| Crystal | System | Functional | Remark | Shortest tantalum–nitrogen distance [Å] | Mean Δ(bond vector) far from dopants [Å] |
|---|---|---|---|---|---|
| vacuum-separated Hf0.5Zr0.5O2 (-111) slab containing 6 cation layers and constructed from the monoclinic structure (space group P21/c) | Hf and Zr in alternate planes, bare, doped with 1 Ta for Hf and 1 N for O per 44 Å² cell, dopants in the second cation layer | r²SCAN+rVV10 | not checked against measurements | 2.04 | 0.01 |